Calculated properties

Within DFT-r2SCAN, an O atom (bonded to 1 In, 1 Ga and 1 Zn; 3.67 Å from the defect) at interstitial H (charge -1; as H on metal; nearest metals Ga at 1.5 Å, In at 2.3 Å, Ga at 3.4 Å, Ga at 3.7 Å and Zn at 3.8 Å) in amorphous In-Ga-Zn oxide (In:Ga:Zn = 3:2:1) (remark: such values missed their lab check; a learned potential made the glass; usually not the lowest form at this charge; includes a lasting rearrangement of the glass) is found to have an electric quadrupole coupling constant C_Q of the O-17 nucleus of 6.16 MHz and an electric field gradient asymmetry parameter of 0.33.